Computed values

r²SCAN+U run on rubidium plutonium fluoride (Rb2PuF7) (C2/c, no. 15) finished: 4p-projected electron count per Rb site in the occupied bands = 6.0, normalized first moment of the occupied Rb 4p projected density of states about the VBM = -6.87 eV, 6d-projected electron count per Pu site in the occupied bands = 1.2, normalized first moment of the occupied Pu 6d projected density of states about the VBM = -2.96 eV, 5f-projected electron count per Pu site in the occupied bands = 4.3, normalized first moment of the occupied Pu 5f projected density of states about the VBM = -1.56 eV
r²SCAN run on neodymium nickel boride (Nd2Ni5B4) (C2/m, no. 12) finished: 5d-projected electron count per Nd site in the occupied bands = 2.2, EF-referenced center of mass of the occupied Nd 5d partial DOS = -2.86 eV, 3d-projected electron count per Ni site in the occupied bands = 8.8, EF-referenced center of mass of the occupied Ni 3d partial DOS = -2.26 eV, 2p-projected electron count per B site in the occupied bands = 2.7, EF-referenced center of mass of the occupied B 2p partial DOS = -4.38 eV
r²SCAN run on Sc2La2As2O (I4/mmm, no. 139) finished: 5d-projected electron count per La site in the occupied bands = 2.3, EF-referenced center of mass of the occupied La 5d partial DOS = -1.99 eV, 4f-projected electron count per La site in the occupied bands = 0.1, EF-referenced center of mass of the occupied La 4f partial DOS = -2.14 eV, 3d-projected electron count per Sc site in the occupied bands = 1.7, EF-referenced center of mass of the occupied Sc 3d partial DOS = -2.93 eV
r²SCAN run on Co7NiP4 (Pm) finished: 3d-projected electron count per Co site in the occupied bands = 7.9, normalized first moment of the occupied Co 3d projected density of states about the VBM = -2.36 eV, 3d-projected electron count per Ni site in the occupied bands = 8.8, normalized first moment of the occupied Ni 3d projected density of states about the VBM = -2.17 eV, 3p-projected electron count per P site in the occupied bands = 3.7, normalized first moment of the occupied P 3p projected density of states about the VBM = -5.87 eV
r²SCAN run on InGa14Sn intermetallic (Amm2, no. 38) finished: 5s-projected electron count per In site in the occupied bands = 1.1, EF-referenced center of mass of the occupied In 5s partial DOS = -4.90 eV, 5p-projected electron count per In site in the occupied bands = 1.6, EF-referenced center of mass of the occupied In 5p partial DOS = -3.85 eV, 4s-projected electron count per Ga site in the occupied bands = 1.1, EF-referenced center of mass of the occupied Ga 4s partial DOS = -5.86 eV
r²SCAN run on BaPd6Ga12 intermetallic (R-3m, no. 166) finished: 4p-projected electron count per Ga site in the occupied bands = 2.1, EF-referenced center of mass of the occupied Ga 4p partial DOS = -3.79 eV
r²SCAN run on barium tin germanide (BaSn3Ge) (Cm, no. 8) finished: 5p-projected electron count per Ba site in the occupied bands = 6.0, EF-referenced center of mass of the occupied Ba 5p partial DOS = -14.50 eV, 5s-projected electron count per Sn site in the occupied bands = 1.6, EF-referenced center of mass of the occupied Sn 5s partial DOS = -7.09 eV, 5p-projected electron count per Sn site in the occupied bands = 2.7, EF-referenced center of mass of the occupied Sn 5p partial DOS = -3.08 eV
r²SCAN run on Nb5Si4 (P63/mcm) finished: 4d-projected electron count per Nb site in the occupied bands = 4.4, EF-referenced center of mass of the occupied Nb 4d partial DOS = -2.99 eV, 3p-projected electron count per Si site in the occupied bands = 2.7, EF-referenced center of mass of the occupied Si 3p partial DOS = -3.95 eV
r²SCAN run on YMnPd6 (P4/mmm) finished: 4d-projected electron count per Y site in the occupied bands = 2.0, EF-referenced center of mass of the occupied Y 4d partial DOS = -2.84 eV, 3d-projected electron count per Mn site in the occupied bands = 5.4, EF-referenced center of mass of the occupied Mn 3d partial DOS = -3.00 eV, 4d-projected electron count per Pd site in the occupied bands = 9.4, EF-referenced center of mass of the occupied Pd 4d partial DOS = -2.59 eV
r²SCAN run on thallium calcium mercury fluoride (Tl3Ca2HgF9) (P-3m1, no. 164) finished: 2p-projected electron count per F site in the occupied bands = 5.7, normalized first moment of the occupied F 2p projected density of states about the VBM = -1.80 eV
r²SCAN run on RhZnIn2 (P63/mmc) finished: 5p-projected electron count per In site in the occupied bands = 2.3, EF-referenced center of mass of the occupied In 5p partial DOS = -3.91 eV
r²SCAN+U run on CuSr2O2Cl2 (I4/mmm, no. 139) finished: 3d-projected electron count per Cu site in the occupied bands = 9.3, normalized first moment of the occupied Cu 3d projected density of states about the VBM = -3.62 eV, 2p-projected electron count per O site in the occupied bands = 5.3, normalized first moment of the occupied O 2p projected density of states about the VBM = -2.19 eV, 3p-projected electron count per Cl site in the occupied bands = 5.7, normalized first moment of the occupied Cl 3p projected density of states about the VBM = -3.20 eV